Calculated properties

r2SCAN+rVV10 run on K4(CO3)2·3H2O in C2/c finished: Pugh ratio (K/G) = 2.66, longitudinal sound velocity = 4.99 km/s, shear wave velocity = 2.50 km/s, average sound velocity = 2.80 km/s, θ_Debye = 370 K, minimum lattice contribution to the thermal conductivity = 1.1 W m⁻¹ K⁻¹
r2SCAN run on SrPtZn2 in Pnma finished: average net Bader charge per Sr atom = 1.35 e, average net Bader charge per Pt atom = -1.44 e, average net Bader charge per Zn atom = 0.05 e
r2SCAN run on Fe3Ni in Fm-3m finished: bare intraband plasma frequency ħω_p = 6.75 eV, lowest-energy plasmon = 7.03 eV, plasmonic FOM (−Re ε/Im ε) at 633 nm = 0.29, solar absorptance of an opaque sample = 33 %, T_vis of a 10 nm film = 19 %, interband ε_2 averaged over 800–2500 nm = 28
r2SCAN run on Na2Zn2Si2O7 in Ama2 finished: elastic stiffness constant C44 = 37.1 GPa, elastic stiffness constant C55 = 38.3 GPa, elastic stiffness constant C66 = 32.3 GPa
r2SCAN run on ZrRh4Zn2Al in P4/mmm finished: principal component of the electric field gradient at the zirconium site = 1.00 ×10²¹ V/m², Zr quadrupolar asymmetry parameter η_Q = 0.00, Zr NQCC (absolute value) = 4.25 MHz, highest Zr NQR frequency = 1.27 MHz, principal component of the electric field gradient at the rhodium site = -2.53 ×10²¹ V/m², Rh quadrupolar asymmetry parameter η_Q = 0.20
r2SCAN run on TaNb4In in C2/m finished: reflectance (λ = 450 nm) = 52 %, reflectance (λ = 550 nm) = 57 %, reflectance (λ = 633 nm) = 57 %, reflectance (λ = 650 nm) = 58 %
r2SCAN run on MoPd6Ga in P4/mmm finished: maximum spin moment within an atomic sphere = 0.98 Bohr magnetons
r2SCAN run on La2Cu3Si5 in Ibam finished: La 5d PDOS at E_F (states/eV/La atom) = 0.33, La 4f PDOS at E_F (states/eV/La atom) = 0.11, Cu 3d PDOS at E_F (states/eV/Cu atom) = 0.085, Si 3p PDOS at E_F (states/eV/Si atom) = 0.23
r2SCAN+rVV10 run on CaSn3Br8 in R-3m finished: 5s orbital population per Sn atom (occupied states) = 2.0, VBM-referenced center of mass of the occupied Sn 5s partial DOS = -4.97 eV, 5p orbital population per Sn atom (occupied states) = 1.4, 4p orbital population per Br atom (occupied states) = 5.4, VBM-referenced center of mass of the occupied Br 4p partial DOS = -2.41 eV
r2SCAN run on Na2Cr2TaSe6 in C2/m finished: heat of formation = -1.00 eV per atom
r2SCAN run on TiW in P21/m finished: ε_2^inter(3 eV) = 17, ε_2^inter(5 eV) = 18
HSE06 run on ordered Hg0.5Zn0.5I in Cmme finished: calculated smallest direct band-gap energy E_g,dir = 2.57 eV, calculated band gap in the presence of spin-orbit coupling = 2.44 eV, calculated direct band gap with SOC = 2.44 eV